CuFe5N4 (Cmc21) by DFT (r2SCAN) → net magnetic moment 0.00 μB/atom
Sb2Se5Si (C2/m) by HSE06+D3 → volume 25.8 Å³/atom
C3Fe6Ge2Lu3Si (Cmcm) by DFT (r2SCAN) → density 8.81 g/cm³, energy above competing phases 16 meV/atom, cohesive energy 5.47 eV/atom, states at Fermi level 0.27 per eV per atom
magnesium aluminum oxide (MgAl2O4) (C2/m) by DD-r2SCANH → excess of the least direct gap over the band gap by DD-r2SCANH 0.07 eV
YMn2Cm2O4NBr2 (P-4m2) by DFT (r2SCAN) → largest atomic moment 6.18 μB, magnetisation 0.00 T, lead of parallel spins over the best other order -177.8 meV per magnetic atom
Cu2O6SeSi (P-1) by r2SCAN+rVV10 → volume 12.9 Å³/atom
MnGa2S4 (Pna21) by DFT (r2SCAN) → formation energy -0.92 eV/atom
FeCo2Pd2 (I4/mmm) by DFT (r2SCAN) → largest atomic moment 3.26 μB, magnetisation 1.39 T, size of the spin polarisation at Fermi level 55 %, lead of parallel spins over the best other order 80 meV per magnetic atom
Nb5O6 (C2/m) by DFT (r2SCAN) → volume 12.4 Å³/atom
O6SiTi3 (P-1) by r2SCAN+U → largest atomic moment 1.03 μB, magnetisation 0.00 T
AgCuGeTe4Zn (I-4), (121) surface by r2SCAN+rVV10 → surface energy 0.48 J/m2
F6Hg2Pb (Immm) by derived from DFT (r2SCAN) → band gap of the r2SCAN run from which G0W0 starts 2.41 eV
N5Ti3Y (Cmcm), compare: mixture by BEEF-vdW → formation energy in BEEF-vdW -1.462 eV per atom, spread of the formation energy over BEEF-vdW's ensemble 0.241 eV per atom, spread of the energy above the mixture of its competing phases 14 meV per atom, share of the ensemble in which it lies below the mixture of its competing phases 1 %
Fe3ScIr2O9 (P63/mcm) by DFT (r2SCAN) → formation energy -1.64 eV/atom
O5Ru2 (Cmmm), double counting: following, bands: r2scan, kelvin: 600 by r2SCAN+DMFT at 600 K, paramagnetic → paramagnet's gap by DMFT 0.0 eV, mass enhancement by DMFT 1.27, electronic heat capacity coefficient γ by DMFT, per formula unit 15.0 mJ/(mol K²), paramagnet's largest lasting local moment along one axis by DMFT 0.32 μB, largest instantaneous local moment along one axis by DMFT 1.66 μB
Au2IrO3 (Pm) by DFT (r2SCAN) → formation energy -0.47 eV/atom